DFT results

HSE06 predicts that a Pt_{C} center in 4H-SiC in P63mc (4H polytype, quasi-cubic (k) C site, charge +2) (remark: from a small supercell, whose images affect the defect strongly) has a distance from Pt to Si (the 3 nearest Si) of 2.25 Å, a stretching force constant between Pt and Si (the 3 nearest Si) of 14.1 eV/Å², a distance from Pt to Si (the 4th nearest Si) of 2.34 Å and a stretching force constant between Pt and Si (the 4th nearest Si) of 9.5 eV/Å².